Calculated properties

FeIr (space group Pm-3m, cubic) was studied in r2SCAN, where its calculated energy band gap equals 0.00 eV.

Within r2SCAN, SeZr7 (space group Fm-3m, cubic) is found to have a calculated energy band gap of 0.00 eV.